DFT results

Compound & Symmetry & System & Functional & Remark & Result \\
\hline
cubic ZrC & Fm-3m, cubic & (1 1 1)-oriented surface, slab thickness 16.3 Å, surface cell 1×1, ions relaxed, plane spacing d = 1.36 Å at the cut, as-cut terminations Zr and C, Zr side, Zr atom nearest the vacuum & r2SCAN meta-GGA & may depend on the slab's thickness; r2SCAN probably overstates the clean faces' magnetism & outward displacement from the bulk site -0.13 Å; lateral displacement from the bulk site 0.00 Å; Bader charge 1.26 e; shortest Zr-C distance 2.243 Å; atomic magnetic moment 0.44 μB \\
gas-phase dissociation nPrNH2 → NH2CH2CH2 + CH3 & - & parent molecule: propylamine & r2SCAN-D4//ωB97X-D3(BJ) & not checked against measurements & bond dissociation energy at 0 K 3.41 eV \\
rutile SnO2 & P42/mnm & N on O's site, charge +1, spin 1, about Cs symmetry, nucleus: Sn with 5 O at 1.99 to 2.06 Å and 1 N at 2.43 Å, 2.43 Å from the atom with the most spin & DD-PBE0 on HSE06 geometries & this charge is never the stable one; the isotropic part lacks core polarization & isotropic ¹¹⁹Sn hyperfine coupling a 293 MHz; axial ¹¹⁹Sn hyperfine coupling b (A∥ = a + 2b) -6.99 MHz \\
Ga2O3 (amorphous) & - & Ga atom (bonded to 6 O; 3.57 Å from the defect) at interstitial H (charge -1; as H on metal; nearest metals Ga at 1.6 Å, Ga at 2.0 Å, Ga at 2.7 Å, Ga at 2.8 Å and Ga at 3.2 Å) & r2SCAN meta-GGA & such values missed their lab check; a learned potential made the glass; usually not the lowest form at this charge & quadrupole coupling C_Q of ⁷¹Ga -13.5 MHz; field-gradient asymmetry η 0.49 \\
amorphous In-Zn oxide (In:Zn = 1:3) & - & O atom (bonded to 2 In and 1 Zn; 3.92 Å from the defect) at an O vacancy (charge +2; the missing O was bonded to 1 In and 3 Zn; nearest metals Zn at 1.7 Å, In at 2.0 Å, Zn at 2.6 Å, Zn at 3.1 Å and Zn at 3.2 Å) & r2SCAN meta-GGA & such values missed their lab check; a learned potential made the glass & quadrupole coupling C_Q of ¹⁷O 3.88 MHz; field-gradient asymmetry η 0.86 \\
dissociation of TeCl(SH)⁻ into Te(SH)⁻ and Cl in the gas phase & - & - & ωB97M-V//ωB97X-D3(BJ) & not checked against measurements & dissociation energy at 0 K 2.56 eV \\
amorphous oxide with a metal composition of In:Ga:Zn = 1:3:6 & - & Zn atom (bonded to 4 O; 3.62 Å from the defect) (the lower in coupling of 2 such) at interstitial H (charge +1; as a hydroxyl; nearest metals Zn at 2.2 Å, Zn at 2.4 Å, Zn at 2.4 Å, Ga at 2.6 Å and Zn at 2.8 Å) & LAK on r2SCAN geometries & such values missed their lab check; a learned potential made the glass; includes a lasting rearrangement of the glass; the sign means little, as η is near 1 & quadrupole coupling C_Q of ⁶⁷Zn 26.1 MHz \\
loss of NH3 from GeH2(NH3) to give GeH2 in the gas phase & - & - & ωB97M-V//ωB97X-D3(BJ) & not checked against measurements & bond dissociation energy at 0 K 0.88 eV \\
amorphous Si3N4 with 4.3×10¹⁴ cm⁻² NH2 and 4.3×10¹⁴ cm⁻² NH & - & reaction N-[C3H7Cl2Si]* + Hf(NMe2)4 → N-Hf(NMe2)3* + [C3H7Cl2Si]NMe2 (Hf(NMe2)4 = tetrakis(dimethylamido)hafnium) at a full inhibitor layer of trichloro(propyl)silane (bound by Si(nPr)Cl3 + H* → SiC3H7Cl2* + HCl; 2.6 per nm²), less one molecule per cell,, surface cell area 1.16 nm², p = 10 Pa & transition-state theory on ωB97M-V//r2SCAN+rVV10 & not checked against measurements; a higher saddle may lie on the way; from a constrained structure, not a true saddle; its edge-sharing tetrahedra may be unusually reactive; one patch of a glass that a learned potential made; the slab has a lower form; with estimated vibrations & log10 of the rate constant of the reaction from the adsorbed state in s⁻¹ (250 °C) -14.9 \\
the reaction HCOOH* → HCO* + OH* on Mo(110) precovered with 10.7 O per nm² & - & 1.12 nm² cell & optB88-vdW//rev-vdW-DF2 & the same calculation in rev-vdW-DF2 missed its lab check on clean surfaces' barriers; the layer has a lower arrangement that the search missed; the barrier may be far too high, as the path may not begin at the reactant's lowest pose; counts from the reactant's rearranged layer; the top may be too high, as its layer is in a higher form than the reactant's & reverse activation barrier from the separately adsorbed products 2.25 eV; energy of the transition state less that on the clean surface, both relative to the gas 1.18 eV \\
second transition state in the aqueous cleavage of the B-O bond of B(OH)2-OSi(OH)3 (a cluster model of borosilicate glass) by acid hydrolysis with H3O⁺ & - & 1 further explicit water, etchant at 1 mol/L, associative path; at this point: H transfer & ωB97M-V/SMD//B3LYP-D4 & - & B-O Wiberg bond order (bond to the leaving group) 0.64; intrinsic atomic orbital charge on the central B 0.93 e; intrinsic atomic orbital charge on the leaving O -0.82 e \\
oxygen vacancy in 1:3:2 amorphous In-Ga-Zn oxide (In:Ga:Zn cation ratio) & - & structure 6, 168 atoms per cell, E_F = E_C, μ = ½E(O2) & HISS & a learned potential made the glass; not checked against measurements & formation energy at the most stable site (charge +2) 3.67 eV; formation energy at the most stable site (charge 0) 2.88 eV \\